Simulation summary

CuZn2GeSe4 (I-42m) by r2SCAN meta-GGA -> formation energy -0.5 eV/atom
Sc3NiRh2Ga3 (P-62m) by r2SCAN meta-GGA -> formation energy -0.8 eV/atom
LaLu3S6 (P21/m) by r2SCAN meta-GGA -> formation energy -2.4 eV/atom
Mg2Rh3Te (P-3m1) by r2SCAN meta-GGA -> formation energy -0.5 eV/atom
FrCdCmTe3 (Cmcm) by r2SCAN+rVV10 -> formation energy -1.2 eV/atom
Sr2Zn3In5 (P-4m2) by r2SCAN meta-GGA -> formation energy -0.4 eV/atom
AcGaZrO5 (C2/c) by r2SCAN meta-GGA -> formation energy -3.2 eV/atom
BaPd6Al12 (R-3m) by r2SCAN meta-GGA -> formation energy -0.6 eV/atom